Calculated properties

r²SCAN+rVV10 gives a vacuum-separated ZrO2 (110) slab containing 8 cation layers and constructed from the monoclinic structure (space group P21/c) (39 Å² surface cell, 3 H2O added to each of the top and bottom faces) (remark: not checked against measurements) an energy measured from the monoclinic (P21/c) bulk and a reservoir of free H2O at 0 K of -81.3 meV per cation.
one-shot HSE06 on r²SCAN+rVV10 orbitals and geometries gives a free-standing (110) film of 8 cation layers cut from polar orthorhombic (Pca21) Hf0.5Zr0.5O2 (polar axis c, Hf and Zr in alternate planes, with 2 H2O taken up on each face per 37 Å² cell) (remark: not checked against measurements) an energy measured from the monoclinic (P21/c) bulk and a reservoir of free H2O at 0 K of 88.9 meV per cation and an energy of the parent bulk crystal relative to the bulk monoclinic (P21/c) phase of 66.7 meV per cation.
r²SCAN on r²SCAN+rVV10 geometries predicts that a substrate-free HfO2 film 6 cation layers thick, cut parallel to the (100) plane of the non-polar Pbcn crystal (indexed with a = 4.9 Å, b = 5.7 Å, c = 5.2 Å, coverage of 1 H2O per 30 Å² on each surface) (remark: not checked against measurements) has an energy measured from the monoclinic (P21/c) bulk and a reservoir of free H2O at 0 K of 390.0 meV per cation and an energy of the parent bulk crystal relative to the bulk monoclinic (P21/c) phase of 92.7 meV per cation.